amorphous oxide of In and Zn in the atomic ratio 2:1, O atom (neighbours In at 2.09 Å (which has 5 O), In at 2.12 Å (5 O), In at 2.13 Å (6 O)), defect-free, quenched sample 1, 1 eV broadening, energy scale calibrated to ZnO's measured peak by LAK with a full core hole on r2SCAN geometries (remark: such values missed their lab check; a learned potential made the glass) -> onset of the O K-edge absorption (where the cross-section reaches 0.25 Mb) 531.11 eV, centroid of the O K-edge absorption (over 528 to 548 eV) 538.23 eV, peak energy of the O K-edge absorption (1st of 2 peaks) 532.8 eV, peak energy of the O K-edge absorption (2nd of 2 peaks) 538.7 eV
amorphous mixed oxide of indium, gallium and zinc in the atomic proportions 2:2:1, O atom (of a hydroxyl; neighbours In at 2.32 Å (which has 6 O), In at 2.34 Å (5 O), In at 2.35 Å (6 O); H at 0.989 Å; 0.99 Å from the defect) at interstitial H (charge +1; as a hydroxyl; nearest metals In at 2.7 Å, Zn at 2.9 Å, In at 3.0 Å, Zn at 3.0 Å and In at 3.0 Å), 1 eV broadening, energy scale calibrated to ZnO's measured peak by r2SCAN with half a core hole (remark: such values missed their lab check; a learned potential made the glass; includes a lasting rearrangement of the glass) -> onset of the O K-edge absorption (where the cross-section reaches 0.25 Mb) 532.54 eV, centroid of the O K-edge absorption (over 528 to 548 eV) 539.86 eV, peak energy of the O K-edge absorption (1st of 3 peaks) 533.6 eV, peak energy of the O K-edge absorption (2nd of 3 peaks) 538.3 eV, peak energy of the O K-edge absorption (3rd of 3 peaks) 545.8 eV
amorphous mixed oxide of indium, gallium and zinc in the atomic proportions 2:3:1, O atom (neighbours Ga at 1.87 Å (which has 4 O), Zn at 1.93 Å (4 O), Zn at 2.00 Å (5 O), In at 2.38 Å (5 O)), defect-free, quenched sample 4, 1 eV broadening, energy scale calibrated to ZnO's measured peak by LAK with a full core hole on r2SCAN geometries (remark: such values missed their lab check; a learned potential made the glass) -> onset of the O K-edge absorption (where the cross-section reaches 0.25 Mb) 532.60 eV, centroid of the O K-edge absorption (over 528 to 548 eV) 538.56 eV, peak energy of the O K-edge absorption (1st of 3 peaks) 535.2 eV, peak energy of the O K-edge absorption (2nd of 3 peaks) 543.7 eV, peak energy of the O K-edge absorption (3rd of 3 peaks) 545.8 eV
amorphous mixed oxide of indium, gallium and zinc in the atomic proportions 1:1:2, O atom (neighbours Ga at 1.83 Å (which has 4 O), Zn at 1.98 Å (4 O), In at 2.11 Å (5 O)), defect-free, quenched sample 8, 1 eV broadening, energy scale calibrated to ZnO's measured peak by r2SCAN with half a core hole (remark: such values missed their lab check; a learned potential made the glass) -> onset of the O K-edge absorption (where the cross-section reaches 0.25 Mb) 531.60 eV, centroid of the O K-edge absorption (over 528 to 548 eV) 538.89 eV, peak energy of the O K-edge absorption (1st of 2 peaks) 533.3 eV, peak energy of the O K-edge absorption (2nd of 2 peaks) 536.7 eV